Calculated properties

We ran DFT (PBEsol) on BiSb7 [R3m, no. 160] and found that its bulk modulus is 43 GPa.